DFT results

Cs2BaPbCl6 (P4/mmm) by MACE-MPA-0+D3(BJ) (machine-learned potential) -> volume 39.9 Å³ per atom
CaMgGe (F-43m, No. 216), ε_biax = -1% in the (111) plane by HSE06@PBE -> calculated smallest direct gap 1.725 eV
Al2SbAs (P3m1) by PBE -> elastic constant C33 121.3 GPa, elastic constant C44 26.43 GPa, Poisson's ratio (Hill average) 0.259, Vickers hardness (empirical estimate) 4.884 GPa, longitudinal speed of sound in a polycrystal 5.057 km/s, transverse speed of sound in a polycrystal 2.882 km/s
Ti3Nb (I4/mmm, No. 139) by rev-vdW-DF2 -> density of states within about 0.2 eV of the Fermi level 1.652 states/eV per atom, mean Fermi velocity 2.282 10⁵ m/s, energy relative to the Pm-3m structure -5.66 meV/atom